Compound & Space group & Functional & HSE06 fully quasi-harmonic mean linear CTE at 300 K [ppm/K] \\
\hline
rhombohedral Ga$_{2}$BP$_{3}$N$_{8}$ & R3, rhombohedral & fully quasi-harmonic phonons in HSE06 (with r2SCAN's k-mesh correction) & 1.9 \\
triclinic Si$_{3}$PON$_{5}$ & P1, triclinic & fully quasi-harmonic phonons in HSE06 (with r2SCAN's k-mesh correction) & 1.1 \\